Computed values

compound & theory & remark & result \\
\hline
Mo on Cu(111)-supported pseudomorphic bilayer Co (one adatom) & r2SCAN+rVV10 & not checked against measurements; the added element's arrangement is assumed & adatom migration barrier for hopping in the most favourable direction 0.259 eV \\
single Ru adatom on Ag_1ML/Ru(0001) (pseudomorphic) & RPBE & not checked against measurements; the search for paths was incomplete; a saddle lies slightly off the traced path; the added element's arrangement is assumed & adatom migration barrier for hopping in the most favourable direction 0.068 eV; adatom–substrate atom exchange barrier 0.381 eV \\